- a-GaZnO (Ga:Zn = 2:1), O atom (bonded to 2 Ga and 1 Zn; 2.60 Å from the defect) at an O vacancy holding one H (charge -1; as H on metal; the missing O was bonded to 3 Ga; nearest metals Ga at 1.2 Å, Ga at 1.8 Å, Ga at 2.8 Å, Ga at 2.9 Å and Zn at 3.5 Å): DFT-r2SCAN (remark: such values missed their lab check; a learned potential made the glass; metals trap two of the electrons) ¹⁷O quadrupolar coupling constant C_Q 5.91 MHz, quadrupole asymmetry parameter η 0.34
- amorphous indium gallium zinc oxide with an atomic ratio of In:Ga:Zn = 3:1:1, O atom (bonded to 3 In and 1 Zn; 2.70 Å from the defect) at an O vacancy holding one H (charge -1; as H on metal; the missing O was bonded to 4 In; nearest metals In at 2.1 Å, In at 2.1 Å, In at 2.5 Å, In at 2.6 Å and In at 2.8 Å): DFT-r2SCAN (remark: such values missed their lab check; a learned potential made the glass; it may ionize in a larger cell; metals trap two of the electrons, and in HSE06 such forms are almost never as stable as charge +1) ¹⁷O quadrupolar coupling constant C_Q 2.32 MHz, quadrupole asymmetry parameter η 0.28
- amorphous In-Zn oxide (In:Zn = 5:1), O atom (bonded to 4 In; 3.23 Å from the defect) at an O vacancy holding one H (charge -1; as H on metal; the missing O was bonded to 3 In; nearest metals In at 1.9 Å, In at 2.0 Å, In at 3.4 Å, In at 3.5 Å and Zn at 3.5 Å): HSE06 on r2SCAN geometries (remark: such values missed their lab check; a learned potential made the glass; it may ionize in a larger cell; metals trap two of the electrons, and in HSE06 such forms are almost never as stable as charge +1) ¹⁷O quadrupolar coupling constant C_Q 2.83 MHz
- amorphous indium gallium zinc oxide with an atomic ratio of In:Ga:Zn = 3:2:1, O atom (bonded to 2 In, 1 Ga and 1 Zn; to 2 In and 1 Ga without the defect; 3.45 Å from the defect) at an O vacancy holding two H (charge 0; as two H on metals; the missing O was bonded to 2 In, 1 Ga and 1 Zn; nearest metals Zn at 1.7 Å, Ga at 2.0 Å, In at 2.8 Å, In at 2.8 Å and In at 3.2 Å): LAK on r2SCAN geometries (remark: such values missed their lab check; a learned potential made the glass; includes a lasting rearrangement of the glass) ¹⁷O quadrupolar coupling constant C_Q 2.82 MHz
- a-InZnO (In:Zn = 1:2), O atom (bonded to 4 Zn; 3.41 Å from the defect) at an O vacancy (charge 0; the missing O was bonded to 2 In and 2 Zn; nearest metals Zn at 1.7 Å, In at 2.1 Å, In at 2.1 Å, Zn at 2.7 Å and Zn at 3.3 Å): HSE06 on r2SCAN geometries (remark: such values missed their lab check; a learned potential made the glass; it may ionize in a larger cell; the sign means little, as η is near 1) ¹⁷O quadrupolar coupling constant C_Q -3.29 MHz
- amorphous indium gallium zinc oxide with an atomic ratio of In:Ga:Zn = 10:1:1, O atom (bonded to 2 In and 1 Ga; 3.45 Å from the defect) at an O vacancy (charge 0; the missing O was bonded to 4 In; nearest metals In at 1.5 Å, In at 1.9 Å, In at 2.4 Å, In at 2.6 Å and In at 3.7 Å): HSE06 on r2SCAN geometries (remark: such values missed their lab check; a learned potential made the glass; includes a lasting rearrangement of the glass; the sign means little, as η is near 1) ¹⁷O quadrupolar coupling constant C_Q 4.16 MHz
- a-InZnO (In:Zn = 2:1), O atom (bonded to 3 In and 1 Zn at 2.04 to 2.35 Å), undefected host, quenched structure no. 6: LAK on r2SCAN geometries (remark: such values missed their lab check; a learned potential made the glass) ¹⁷O quadrupolar coupling constant C_Q 1.91 MHz
- amorphous indium gallium zinc oxide with an atomic ratio of In:Ga:Zn = 2:3:1, O atom (bonded to 3 In; 3.77 Å from the defect) at interstitial H (charge +1; as a hydroxyl; nearest metals Ga at 2.4 Å, Ga at 2.5 Å, Ga at 2.6 Å, In at 2.8 Å and Zn at 2.8 Å): HSE06 on r2SCAN geometries (remark: such values missed their lab check; a learned potential made the glass) ¹⁷O quadrupolar coupling constant C_Q 4.71 MHz